Calculated properties

HSE run on alpha-Al2O3 (R-3c), C on Al's site next to La on Al's site, charge +2, spin 1/2, about C1 symmetry finished: N↑ − N↓ summed over all Al atoms = 0.00 electrons, N↑ − N↓ summed over all C atoms = 0.00 electrons, N↑ − N↓ summed over all La atoms = 0.04 electrons, N↑ − N↓ summed over all O atoms = 0.95 electrons